Compound & Space group & Theory & Remark & Energy of mixing from LaCdSi and CaCdSi in the P63/mmc structure [meV/atom] \\
\hline
Ca1 Cd4 La3 Si4 & C2/m & r2SCAN & doubtful: the cell and its end members may not have kept one structure & 11.41 \\
Ca1 Cd2 La1 Si2 & Imm2 & r2SCAN & doubtful: the cell and its end members may not have kept one structure & 23.54 \\